crystal & symmetry & case & experiment & method & remark & result \\
\hline
monoclinic HfRe2S3Se2Te & Cm & -0.8% biaxial strain in the (001) plane & - & rev-vdW-DF2 & doubtful & electron effective mass m* 1.39 m0 \\
Sc2V2O7 & C2/m & no spin & - & HSEsol & doubtful: it includes the strain energy of another functional's geometry & energy difference E − EFM (reference initialized as FM) 493.2 meV per V atom \\
trigonal barium silver aluminum fluoride BaAgAlF6 & P312 & at 3 GPa & - & DFT (r2SCAN) & - & median ħω of optical transitions 14.75 eV \\
rhombohedral GaP (gallium monophosphide) & R-3m & +3% shear strain between [11-20] and [1-100] & unstrained GaP (F-43m): smallest direct gap 2.77 eV (298 K, spectroscopic ellipsometry) & DFT (PBEsol) & - & calculated lowest direct band-gap energy E_dir 1.020 eV \\
orthorhombic tungsten titanium molybdenum telluride WTiMo2Te8 & Imm2 & - & - & rev-vdW-DF2 & - & ΔEf -0.27 eV/atom \\
tetragonal rubidium calcium magnesium antimonide Rb2CaMgSb2 & P-4m2 & - & - & SCAN0 & - & calculated lowest direct band-gap energy E_dir 2.702 eV \\
tetragonal MgYPd5AsP & P4mm & - & - & hybrid DFT (HSE06) & - & calculated band-gap energy 0.00 eV \\
monoclinic KBiSSe & P2/m & - & - & DFT (r2SCAN) & - & configurational energy relative to the ordered R3m structure containing 33% unlike pairs 7.916 meV atom⁻¹ \\
rhombohedral manganese bismuth aluminum oxide MnBi2AlO6 & R3 & - & - & DFT (PBEsol) & - & magnetization M 0.40 μ_B/atom \\
tetragonal Li2MnSiSe4 & I-42m & +2.25% biaxial strain in the (001) plane & - & MS2 & - & highest spin moment of any atom 4.318 μB \\
titanite-type CaSi2O5 & - & - & - & hybrid DFT (HSE06) & - & calculated band-gap energy 6.93 eV \\
triclinic ZnGa2SSe3 & P1 & - & - & PET-OMat-S+D3(BJ) (machine-learned potential) & - & compression modulus 44 GPa \\
IrNi5 & Cmmm & - & - & SevenNet-0 (machine-learned potential) & - & average volume per atom 11.5 Å³/atom \\
NiAgCuAl & Pmmm & - & - & DFT (PBEsol) & - & electronic density of states near the Fermi level (within about 0.2 eV) 0.426 states/eV per atom; mean Fermi speed 5.856 10⁵ m/s \\
HfMn2Ni9 & P4/mmm & - & - & DFT (PBEsol) & - & C13 161.8 GPa; C33 279.2 GPa; C44 133.2 GPa; highest spin moment of any atom 3.164 μB; Poisson's ratio (Voigt–Reuss–Hill average) 0.290; isotropic aggregate VP 5.756 km/s \\
cubic rubidium copper rhodium fluoride Rb2CuRhF6 & Fm-3m & - & - & TASK & doubtful & harmonic average of the effective mass of holes over crystal directions 1.515 m0 \\